formula & system & method & remark & result \\
\hline
gaseous Ru(CO)(PMe3) & name: carbonyl(trimethylphosphine)ruthenium & B2GP-PLYP-D3(BJ)//ωB97X-D3(BJ) & not checked against measurements; a ground state's spin is unsure; spin-contaminated & vertical electron affinity 0.30 eV \\
gaseous AgI & name: silver monoiodide & r2SCAN-D4//ωB97X-D3(BJ) & not checked against measurements; probably a little low, as the bonds to iodine come out too short & vertical electron affinity 1.56 eV; anion vertical detachment energy 1.74 eV \\
gaseous RuOBr2 & name: dibromooxoruthenium & B2GP-PLYP-D3(BJ)//ωB97X-D3(BJ) & not checked against measurements; a ground state's spin is unsure & vertical electron affinity 2.45 eV; adiabatic electron affinity 2.79 eV \\
gaseous ReO3Cl & name: chlorotrioxorhenium & ωB97M-V//ωB97X-D3(BJ) & not checked against measurements; unsure, as CCSD(T) disagrees & vertical electron affinity 1.68 eV; anion vertical detachment energy 2.77 eV \\
gaseous YI2 & name: yttrium diiodide & ωB97M-V//ωB97X-D3(BJ) & not checked against measurements; probably a little low, as the bonds to iodine come out too short & vertical electron affinity 1.57 eV; anion vertical detachment energy 1.81 eV \\
gaseous SiHBr & name: bromosilylene & PBE0-D3(BJ)//ωB97X-D3(BJ) & not checked against measurements & vertical electron affinity 1.24 eV; adiabatic electron affinity 1.42 eV; anion vertical detachment energy 1.55 eV \\
gaseous Os(OH)2 & name: dihydroxoosmium & CCSD(T)//ωB97X-D3(BJ) & not checked against measurements; includes a large, rough spin-orbit shift; a ground state's spin is unsure & vertical electron affinity 1.00 eV; adiabatic electron affinity 1.60 eV \\
gaseous AlBr3 & name: aluminium tribromide & ωB97M-V//ωB97X-D3(BJ) & not checked against measurements & vertical electron affinity 0.25 eV; adiabatic electron affinity 1.44 eV; anion vertical detachment energy 2.60 eV \\
gaseous Ru(OH) & name: hydroxoruthenium & r2SCAN-D4//ωB97X-D3(BJ) & not checked against measurements; an electronic state is unsure; not a one-electron transition, so may not be a spectrum's first strong band & vertical electron affinity 0.95 eV \\
gaseous MoMeCl & name: chloro(methyl)molybdenum & B2GP-PLYP-D3(BJ)//ωB97X-D3(BJ) & not checked against measurements; spin-contaminated & vertical electron affinity 0.70 eV \\
gaseous NiOF & name: fluorooxonickel & r2SCAN-D4//ωB97X-D3(BJ) & not checked against measurements & vertical electron affinity 2.99 eV; adiabatic electron affinity 3.00 eV; anion vertical detachment energy 3.11 eV \\
gaseous ReO3(NH2) & name: amidotrioxorhenium & ωB97M-V//ωB97X-D3(BJ) & not checked against measurements; unsure, as CCSD(T) disagrees & vertical electron affinity 1.00 eV; anion vertical detachment energy 2.26 eV \\
gaseous FeI2(CO) & name: carbonyldiiodoiron & PBE0-D3(BJ)//ωB97X-D3(BJ) & not checked against measurements; probably a little low, as the bonds to iodine come out too short & vertical electron affinity 2.11 eV; anion vertical detachment energy 3.19 eV \\
gaseous SiBr4 & name: silicon tetrabromide & B2GP-PLYP-D3(BJ)//ωB97X-D3(BJ) & not checked against measurements & vertical electron affinity 0.07 eV; adiabatic electron affinity 1.16 eV; anion vertical detachment energy 2.83 eV \\
gaseous Mo(OMe)3 & name: trimethoxomolybdenum & B2GP-PLYP-D3(BJ)//ωB97X-D3(BJ) & not checked against measurements; spin-contaminated; an electronic state is unsure & vertical electron affinity 0.02 eV \\
gaseous CHBr & name: bromomethylene & r2SCAN-D4//ωB97X-D3(BJ) & not checked against measurements; a ground state's spin is unsure & vertical electron affinity 1.22 eV; adiabatic electron affinity 1.53 eV \\
gaseous CoI2 & name: cobalt diiodide & B2GP-PLYP-D3(BJ)//ωB97X-D3(BJ) & not checked against measurements; probably a little low, as the bonds to iodine come out too short & vertical electron affinity 3.08 eV; anion vertical detachment energy 3.16 eV \\
gaseous TaI3 & name: tantalum triiodide & CCSD(T)//ωB97X-D3(BJ) & not checked against measurements; a ground state's spin is unsure; probably a little low, as the bonds to iodine come out too short & vertical electron affinity 1.70 eV \\
gaseous FeI2(CO)2 & name: dicarbonyldiiodoiron & B2GP-PLYP-D3(BJ)//ωB97X-D3(BJ) & not checked against measurements; a ground state's spin is unsure; spin-contaminated; probably a little low, as the bonds to iodine come out too short & vertical electron affinity 2.14 eV \\
gaseous Mo(CO)2(CNMe) & name: dicarbonyl(methyl isocyanide)molybdenum & r2SCAN-D4//ωB97X-D3(BJ) & not checked against measurements & vertical electron affinity 0.83 eV; adiabatic electron affinity 1.09 eV; anion vertical detachment energy 1.17 eV \\
gaseous B(CF3)3 & name: tris(trifluoromethyl)borane & ωB97M-V//ωB97X-D3(BJ) & not checked against measurements & vertical electron affinity 2.09 eV; adiabatic electron affinity 2.63 eV; anion vertical detachment energy 3.12 eV \\
gaseous AlHI2 & name: hydridodiiodoaluminium & r2SCAN-D4//ωB97X-D3(BJ) & not checked against measurements & vertical electron affinity 0.54 eV; adiabatic electron affinity 1.49 eV; anion vertical detachment energy 2.35 eV \\
gaseous Mo(CO)(NO) & name: carbonyl(nitrosyl)molybdenum & r2SCAN-D4//ωB97X-D3(BJ) & not checked against measurements; the double hybrid and the other functionals disagree; a ground state's spin is unsure & vertical electron affinity 1.20 eV; adiabatic electron affinity 1.26 eV \\
gaseous RuEt & name: ethylruthenium & ωB97M-V//ωB97X-D3(BJ) & not checked against measurements; a species has a lower, rearranged form; spin-contaminated & vertical electron affinity 0.66 eV; adiabatic electron affinity 0.68 eV \\
gaseous BHBr2 & name: dibromoborane & PBE0-D3(BJ)//ωB97X-D3(BJ) & not checked against measurements & vertical electron affinity 0.26 eV; adiabatic electron affinity 0.66 eV; anion vertical detachment energy 1.59 eV \\
gaseous SiClBr & name: bromochlorosilylene & r2SCAN-D4//ωB97X-D3(BJ) & not checked against measurements & vertical electron affinity 1.19 eV; adiabatic electron affinity 1.47 eV; anion vertical detachment energy 1.65 eV \\
gaseous RuO3 & name: ruthenium trioxide & B2GP-PLYP-D3(BJ)//ωB97X-D3(BJ) & not checked against measurements; spin-contaminated & vertical electron affinity 2.01 eV; adiabatic electron affinity 2.44 eV \\
gaseous YI2(OH) & name: hydroxodiiodoyttrium & r2SCAN-D4//ωB97X-D3(BJ) & not checked against measurements; probably a little low, as the bonds to iodine come out too short & vertical electron affinity 1.22 eV; anion vertical detachment energy 1.42 eV \\
gaseous InCl2I & name: dichloroiodoindium & CCSD(T)//ωB97X-D3(BJ) & not checked against measurements; probably a little low, as the bonds to iodine come out too short & vertical electron affinity 1.13 eV; anion vertical detachment energy 3.30 eV \\
gaseous AlBr2I & name: dibromoiodoaluminium & CCSD(T)//ωB97X-D3(BJ) & not checked against measurements & vertical electron affinity 0.29 eV; adiabatic electron affinity 1.60 eV; anion vertical detachment energy 2.65 eV \\
gaseous La(OMe) & name: methoxolanthanum & B2GP-PLYP-D3(BJ)//ωB97X-D3(BJ) & not checked against measurements; spin-contaminated & vertical electron affinity 0.26 eV; adiabatic electron affinity 0.31 eV; anion vertical detachment energy 0.43 eV \\
gaseous WO2I2 & name: diiododioxotungsten & CCSD(T)//ωB97X-D3(BJ) & not checked against measurements; probably a little low, as the bonds to iodine come out too short & vertical electron affinity 1.88 eV; anion vertical detachment energy 2.69 eV \\